Simulation summary

compound  case  functional  remark  result
polar orthorhombic (Pca21) ZrO2 with Gd on 6.25% of the cation sites and compensating vacancies on 1.56% of the O sites  (001) film at +1% biaxial strain, one quasi-random Zr30Gd2O63 cell, single domain, axis 1 the long one and 3 along the polarization as counted from fluorite  DFT (LDA)  not checked against measurements  elastic constant C11 345 GPa; elastic constant C22 375 GPa; elastic constant C33 365 GPa; elastic constant C23 131 GPa; elastic constant C13 123 GPa; elastic constant C12 139 GPa
SiFI adsorbed on the (111) facet of NiSi2 with Si as the terminating layer  -  rev-vdW-DF2  this method missed its lab check; some starts fell apart, so it may be short-lived  formation energy (against HF(g), SiH4(g), HI(g) and H2(g)) -2.29 eV
IrCl(CO)3* on Al/Ir-terminated IrAl(110)  -  rev-vdW-DF2  this method missed its lab check on binding energies; some starts fell apart, so it may be short-lived  harmonic free energy of adsorption at 10 Pa (200 °C) -1.58 eV; harmonic free energy of adsorption at 10 Pa (300 °C) -1.27 eV; harmonic free energy of adsorption at 10 Pa (400 °C) -0.97 eV
CaSnO3 perovskite  stress-free, space group Pnma, pseudocubic axes a ≤ b ≤ c  DFT (LDA)  this method missed its lab check  lattice constant a 3.902 Å; lattice constant b 3.918 Å; lattice constant c 3.918 Å; volume per formula unit 59.87 Å³
gas-phase dissociative electron attachment e⁻ + Ti(NH2)(NMe2) → Ti(NH2) + NMe2⁻  -  PBE0-D3(BJ)//ωB97X-D3(BJ)  not checked against measurements; a structure keeps a stray imaginary mode  thermochemical threshold energy at 0 K 3.04 eV
reaction Ru(CH2CHCHCH2)(PhEt)* → Ru(PhEt)* + CH2CHCHCH2* on Ru(0001) precovered with 0.6 PhEt per nm²  1.59 nm² cell, PhEt: ethylbenzene  RPBE//rev-vdW-DF2  DFT didn't follow the whole path; the reactant is unbound in this method, so this means little  activation barrier from the adsorbed reactant 0.28 eV
single Pt atom on freestanding 1T-PtS2 monolayer with one S vacancy in the top S layer  at the transition state for passing through  r²SCAN+rVV10  -  deformation energy of the sheet 4.03 eV
a-Ga-Zn-O (cation ratio Ga:Zn = 1:1)  H atom (neighbours Zn at 1.68 Å (which has 3 O), Ga at 2.08 Å (4 O); nearest O at 2.41 and 2.53 Å; H at 1.52 Å) with the most spin in its sphere at an O vacancy holding two H (charge +1; as two H on metals; the missing O was bonded to 2 Ga and 1 Zn; nearest metals Ga at 2.0 Å, Zn at 2.0 Å, Ga at 2.4 Å, Zn at 3.1 Å and Ga at 3.2 Å)  DFT (r2SCAN)  a learned potential made the glass; the structure isn't a minimum in HSE06; this form is never the stable one in HSE06  isotropic ¹H hyperfine coupling 598 MHz; principal ¹H hyperfine value (smallest in size) 594 MHz; principal ¹H hyperfine value (middle in size) 598 MHz; principal ¹H hyperfine value (largest in size) 602 MHz